Calculated properties

Task: estimate the BEEF-vdW result for the (010) surface of InGa4As5 in Cm (8.1 Å film).
Answer: EA 4.08 eV

Q: What does HSE give for the (100) surface of CsIO3 in Pmn21 (13.1 Å film)?
A: The EA is 2.06 eV.

Task: estimate the r2SCAN+D3(BJ) result for an isolated sheet of MoSTe in #59 (thickness of 2 layers).
Answer: EA 4.12 eV

Q: What does r²SCAN give for the (0 1 0) face of cadmium mercury sulfide Cd₃HgS₄ in #31 (14.3 Å thick film)?
A: The EA is 4.71 eV.

Task: estimate the r²SCAN result for a film with its surfaces parallel to the (110) planes of BeGeN₂ (thickness ≈ 7 Å, indices referred to the ordered cell).
Answer: EA 3.92 eV

Q: What does rev-vdW-DF2 give for an isolated sheet of titanium palladium sulfide Ti₂PdS₆ in #2 (thickness of 3 layers)?
A: The EA is 5.50 eV.

Task: estimate the GGA-PBEsol result for the (1 0 0) face of strontium ruthenium copper oxide Sr₂RuCuO₆ in #87 (5.2 Å thick film).
Answer: EA 4.73 eV

Q: What does WC give for the (1 1 0) Zn₂SeTe surface in #122 (14.5 Å thick film)?
A: The EA is 3.92 eV.

Task: estimate the TASK result for an isolated sheet of CoTeI in #11 (thickness of 2 layers).
Answer: EA 3.97 eV

Q: What does GGA-PBEsol give for the (0 1 0) face of magnesium zinc oxide MgZnO₂ in #26 (16.8 Å thick film)?
A: The EA is 3.55 eV.

Q: What does HSE12 give for the (101̄0) face of cesium potassium sodium telluride CsKNa₂Te₂ in #164 (9.3 Å thick film)?
A: The EA is 2.22 eV.

Task: estimate the AM05 result for the (0 1 0) Cu₂CdGeSSe₃ surface in #8 (4.0 Å thick film).
Answer: EA 3.67 eV

Q: What does TASK give for the (0 0 1) face of AlNbO₄ (aluminum niobate) in #13 (4.9 Å thick film)?
A: The EA is 3.29 eV.

Q: What does HSE give for the (0001) surface of Sr3CoC3N3 in P63/m (5.3 Å film)?
A: The EA is 1.66 eV.

Task: estimate the r2SCAN+D3(BJ) result for an isolated sheet of AgGaP₂S₆ in #5 (1-layer).
Answer: EA 4.30 eV

Task: estimate the optB86b-vdW result for the (11-20) surface of Ga2Al2BAs5 in R3m (7.8 Å film).
Answer: EA 4.30 eV